{"compound": "(101) face of alpha-cristobalite SiO2 carrying 4.9 hydroxyls per square nanometre as single silanols", "system": "C atom (in C6H16HfN2; bonded to 3 H and N; one of 2 alike) of the adsorbed product of the step O-H* + O-Hf(NEtMe)3* → (O)2Hf(NEtMe)2* + HNEtMe (earlier: Hf(NEtMe)4 binds at O-H and loses NEtMe as HNEtMe), coverage 0.61 per nm²", "method": "PBEsol ΔSCF on r2SCAN+rVV10 geometries", "remark": "not checked against measurements; the product may have lower forms", "XPS chemical shift of C 1s referenced to C bonded to 3 H and one N in TEMAHf vapor [eV]": 0.47}